Computed values

bare copper(111), Co(CO)3(NO) adsorbed on a full inhibitor layer of aniline (bound by aniline → C6H6N* + ½ H2; 5.4 per nm²), 10 Pa gas pressure, 1.48 nm² cell | transition-state theory on rev-vdW-DF2//r2SCAN+rVV10 (remark: not checked against measurements; with estimated vibrations) | log10 of the equilibrium site occupancy (fraction of sites) by the intact molecule at 250 °C, neglecting reactions -11.2
a-HfO2 (6.7 OH/nm²), reaction GaCl3 → GaCl2* + Cl* at a full inhibitor layer of aniline (bound by aniline + OH* → C6H6N* + H2O; 4.2 per nm²), less one molecule per cell,, surface cell area 1.19 nm² | ωB97M-V//r2SCAN+rVV10 (remark: not checked against measurements; one patch of a glass that a learned potential made) | energy of the transition state with respect to the separated reactants -0.92 eV | transition-state energy relative to the adsorbed state 0.25 eV | inhibitor-induced shift in transition-state energy (inhibited minus uninhibited surface, each at its best site) 0.80 eV